Computed values

1. BaO (P63/mmc): r2SCAN, averaged at 300 K, over all directions average hole effective mass 1.45 m0
2. Al7Cu3O12 (P-31m): r2SCAN, averaged at 300 K, over all directions average hole effective mass 5.71 m0
3. K2Ba3Hf2O5ClF5 (P4mm): r2SCAN+rVV10, without spin-orbit coupling, averaged at 300 K, over all directions average hole effective mass 1.83 m0
4. Na3Pr2YO6 (C2/c): r2SCAN+rVV10, without spin-orbit coupling, averaged at 300 K, over all directions average hole effective mass 9.82 m0
5. BeSiN2 (Pna21): r2SCAN, averaged at 300 K, over all directions average hole effective mass 1.58 m0
6. MgNi4O8 (R-3m): r2SCAN+U+rVV10, without spin-orbit coupling, averaged at 300 K, over all directions average hole effective mass 2.42 m0
7. AsS3 (I213): r2SCAN+rVV10, without spin-orbit coupling, averaged at 300 K, over all directions average hole effective mass 2.87 m0
8. GeHfO6PbSr (F-43m): r2SCAN, averaged at 300 K, over all directions average hole effective mass 1.32 m0
9. gamma-N4Si3: r2SCAN+rVV10, averaged at 300 K average hole effective mass 0.88 m0
10. CaF6Sn (P42/mcm): r2SCAN+rVV10, averaged at 300 K average hole effective mass 3.75 m0
11. Li2SrGeS4 (I-42m): r2SCAN, averaged at 300 K, over all directions average hole effective mass 0.93 m0
12. AlLiS4Zn2 (Pc): r2SCAN, averaged at 300 K, over all directions average hole effective mass 1.27 m0
13. GaLiS2 (I-42d): r2SCAN, averaged at 300 K, over all directions average hole effective mass 0.97 m0
14. α-AsGaO4: r2SCAN+rVV10, averaged at 300 K average hole effective mass 12.65 m0
15. ClHOZn (P63mc): r2SCAN+rVV10, averaged at 300 K average hole effective mass 2.85 m0
16. ScAsO4 (P21/c): r2SCAN+rVV10, averaged at 300 K average hole effective mass 2.11 m0
17. FO5SSb (P21/c): r2SCAN+rVV10, averaged at 300 K average hole effective mass 14.11 m0
18. BiO7Sr4 (P21): r2SCAN+rVV10, without spin-orbit coupling, averaged at 300 K, over all directions average hole effective mass 4.51 m0
19. CsGeSe2 (C2/m): r2SCAN+rVV10, without spin-orbit coupling, averaged at 300 K, over all directions average hole effective mass 4.00 m0
20. AlInO6Te (P312): r2SCAN+rVV10, averaged at 300 K average hole effective mass 4.82 m0
21. AlLiS2 (R-3m): r2SCAN+rVV10, without spin-orbit coupling, averaged at 300 K, over all directions average hole effective mass 0.88 m0
22. Be2GaN4P (Pnma): r2SCAN, without spin-orbit coupling, averaged at 300 K, over all directions average hole effective mass 1.68 m0
23. AlAs3Ga2Ge3O18 (P321): r2SCAN+rVV10, averaged at 300 K average hole effective mass 1.50 m0
24. Cs3AuI2 (P-3m1): r2SCAN+rVV10, without spin-orbit coupling, averaged at 300 K, over all directions average hole effective mass 2.99 m0